Computed values

According to HSE06 on r2SCAN geometries, a Ga atom (bonded to 4 O; 2.68 Å from the defect) at an O vacancy holding two H (charge +2; as one H on metal and a hydroxyl; the missing O was bonded to 3 In and 1 Zn; nearest metals In at 2.1 Å, In at 2.1 Å, In at 2.6 Å, Zn at 2.7 Å and Ga at 3.2 Å) in InGaZnO$_4$ (amorphous, quench rate = 3 K/ps) (remark: such values missed their lab check; a learned potential made the glass) has a ⁷¹Ga quadrupole coupling C_Q (eQV_zz/h) of 20.0 MHz.
At the HSE06 on r2SCAN geometries level, a Ga atom (bonded to 5 O; 3.22 Å from the defect) at an O vacancy holding one H (charge +1; as H on metal; the missing O was bonded to 4 Ga; nearest metals Ga at 1.8 Å, Ga at 2.1 Å, Ga at 2.2 Å, Ga at 2.3 Å and Ga at 3.4 Å) in amorphous Ga2O3 (remark: such values missed their lab check; a learned potential made the glass) shows a ⁷¹Ga quadrupole coupling C_Q (eQV_zz/h) of -17.4 MHz.